Computed values

formula; symmetry; case; functional; remark; result
wurtzite-derived zinc silicon nitride; -; -; DD-r2SCANH with spin-orbit coupling; -; DD-r2SCANH minimum direct gap minus fundamental gap 0.31 eV
Al2MgTe4; I4/m; -; HSE06+D3; -; "computed smallest direct band-gap energy E_g,dir 1.96 eV; computed band gap with SOC 1.79 eV; mass density 4.74 g/cm^3; ΔE vs. competing phases 81 meV/atom"
HLaS; P63/mmc; -; HSE06 hybrid DFT; -; computed smallest direct band-gap energy E_g,dir 3.15 eV
Ir2W; Cmcm; -; r2SCAN meta-GGA; -; V/N 15 Å³ per atom
Ag2Mg4PdPt; P4/mmm; spin-orbit: if heavy; Ziman's formula (on r2SCAN's electron-phonon coupling, with PBEsol's spin-orbit correction); -; r2SCAN phonon-limited temperature coefficient of resistivity α at room temperature with any correction for spin-orbit coupling 0.352 % per K
Ga2OF4; P21/c; temperature: 300; HSE06 hybrid DFT; -; HSE06 κ_ph(300 K) along the crystallographic c axis from the Peierls–Boltzmann equation 4.83 W m⁻¹ K⁻¹
Cu2O11Ta4; C2; (001) face; r2SCAN+U; may be polar; specific surface energy 1.2 J/m2
BeMgO8Ti2V2; C2221; -; r2SCANh; -; "computed smallest direct band-gap energy E_g,dir 2.02 eV; mass density 4.37 g/cm^3"